Simulation summary

| Compound | System | Method | Remark | Result |
|---|---|---|---|---|
| clean TiN(100) | reaction Ru(tmm)(CO)3 → Ru(tmm)(CO)2* + CO* (Ru(tmm)(CO)3 = tricarbonyl(trimethylenemethane)ruthenium) at a full inhibitor layer of 1-octanethiol (bound by OctSH → C8H17S* + ½ H2; 5.6 per nm²), less one molecule per cell,, 1.78 nm² cell, gas at 10 Pa | transition-state theory on optB88-vdW//r²SCAN+rVV10 | not checked against measurements; a higher saddle may lie on the way; from a constrained structure, not a true saddle; its electronic state is in doubt; the reference layer relaxed to a lower form; with estimated vibrations | activation energy of the reaction from the adsorbed state, from the local Arrhenius slope at 250 °C 2.60 eV; log10 of the surface reaction rate constant relative to the adsorbed state, k in s⁻¹, T = 250 °C -13.8; log10 of forward reaction events per site per second at 250 °C, disregarding the reverse reaction -22.2 |
| bare W(110) | reaction [C6H5N]H* + HfCp(NMe2)3 → [C6H5N]Hf(C5H5)(NMe2)2* + HNMe2 (HfCp(NMe2)3 = (cyclopentadienyl)tris(dimethylamido)hafnium) at a full inhibitor layer of aniline (bound by aniline → C6H6N* + ½ H2; 2.7 per nm²), 1.48 nm² cell | r²SCAN+rVV10 | not checked against measurements | TS energy relative to separated reactants 0.77 eV; transition-state energy relative to the adsorbed state 1.73 eV; final-state energy with products adsorbed, relative to reactants at infinite separation 0.43 eV; E(separated products) − E(separated reactants) -0.18 eV |